DFT results

According to HSE06 on r2SCAN geometries, an H atom (neighbours In at 1.85 Å (which has 4 O), In at 1.94 Å (4 O); nearest O at 2.70 and 2.71 Å) at an O vacancy holding one H (charge 0; as H on metal; the missing O was bonded to 3 In; nearest metals In at 1.9 Å, In at 2.1 Å, Ga at 3.2 Å, In at 3.3 Å and In at 3.5 Å) in non-crystalline In-Ga oxide of metal composition In:Ga = 1:1 (remark: not checked against measurements; a learned potential made the glass; it may ionize in a larger cell; this form is never the stable one in HSE06) has an isotropic hyperfine coupling a$_{iso}$(¹H) of 5.1 MHz, a ¹H A-tensor principal value (smallest by absolute value) of 4.1 MHz, a second-strongest principal hyperfine coupling to the hydrogen-1 nucleus of 4.4 MHz and a principal value of A(¹H) with the largest magnitude of 6.8 MHz.
According to CCSD(T)//ωB97X-D3(BJ), the gas-phase dissociative ionization e⁻ + GaMe(iPr) → GaMe⁺ + iPr + 2 e⁻ (remark: not checked against measurements) has an E$_{th}$ (thermochemical, 0 K) of 8.92 eV.
According to ωB97M-V/SMD//B3LYP-D4 with no outer waters, the aqueous conversion of [Bi(C2H3N3)(OH)(H2O)4]²⁺ (pentagonal pyramidal, singlet, ligand bound by 1 ring N, protonated at ring N) to [Bi(C2H3N3)(OH)(H2O)3]²⁺ (square pyramidal, singlet, ligand bound by 1 ring N, protonated at ring N) (balanced by liquid water; ligand, in any protonation state: 1,2,4-triazole) (remark: not checked against measurements) has a standard free energy change ΔG° at 25 °C of -3.3 kJ/mol.
At the r2SCAN+rVV10 level, the reaction AsH3(g) → AsH2* + H* (dissociative adsorption; AsH2 goes to the Ga atom and H to the P atom) at two bonded surface atoms (bare Ga and bare P) on bare GaP (110) surface (1.25 nm² supercell) (remark: not checked against measurements) shows an energy of adsorption of the unreacted species (exothermic taken as negative) of -0.72 eV and an energy change on forming the product from the separated reactants of -1.03 eV.
At the LDA level, HfO$_{2}$ in the polar orthorhombic Pca2_1 structure with Ca replacing 3.12% of the cations and O vacancies on 1.56% (compensating) and 1.56% (uncompensated) of the O sites (unstressed, one Hf$_{31}$CaO$_{62}$ SQS, +P to −P along the lowest unconstrained path located, 32 f.u. switched) (remark: not checked against measurements; a path that begins at a vacancy wasn't tried) shows a polarisation switching barrier of 53.9 meV per formula unit.
According to HSE06 on r2SCAN geometries, an O atom (bonded to 1 In and 2 Zn; 2.71 Å from the defect) at an O vacancy holding two H (charge +2; as one H on metal and a hydroxyl; the missing O was bonded to 1 Ga and 3 Zn; nearest metals Zn at 1.8 Å, Zn at 1.9 Å, Zn at 2.1 Å, Ga at 2.4 Å and In at 3.4 Å) in amorphous 1:2:1 indium-gallium-zinc oxide (remark: such values missed their lab check; a learned potential made the glass) has a nuclear quadrupole coupling constant C_Q of ¹⁷O of 4.31 MHz.
At the HSE06 on r2SCAN geometries level, an In atom (neighbours O at 2.00, 2.12, 2.13 and 2.18 Å; H at 1.93 Å; nearest metal Ga at 3.08 Å; 1.93 Å from the defect) at an O vacancy holding one H (charge 0; as H on metal; the missing O was bonded to 2 In and 1 Zn; nearest metals In at 1.8 Å, In at 2.0 Å, In at 2.6 Å, Ga at 3.2 Å and Ga at 3.3 Å) in amorphous InGaZnO4 (cooled at 270 K/ps) (remark: a learned potential made the glass; this form is never the stable one in HSE06) shows a spin-up minus spin-down s-electron count in the atomic PAW sphere of 0.006 electrons, a p component of the local spin magnetization in the PAW sphere of 0.008 electrons and a n$_{d}$↑ − n$_{d}$↓ in the atom's PAW sphere of 0.002 electrons.
According to PBE0-D3(BJ)//ωB97X-D3(BJ), the gas-phase ion-pair formation e⁻ + AlH3(SMe2) → AlH2(SMe2)⁺ + H⁻ + e⁻ (remark: not checked against measurements) has an E$_{th}$ (thermochemical, 0 K) of 8.45 eV.